DFT results

According to r²SCAN, the Mössbauer hyperfine parameters of 197Au in KAuSn3 (I4mm) has a quadrupole splitting (Au) of -0.92 mm/s, a field gradient Vzz (Au) of -8.66 ×10²¹ V/m² and a field gradient's asymmetry (Au) of 0.00.
At the r²SCAN level, the Mössbauer hyperfine parameters of 197Au in PtCu4Au2 (I4/mmm) shows a quadrupole splitting (Au) of -2.68 mm/s, a field gradient Vzz (Au) of -23.5 ×10²¹ V/m² and a field gradient's asymmetry (Au) of 0.69.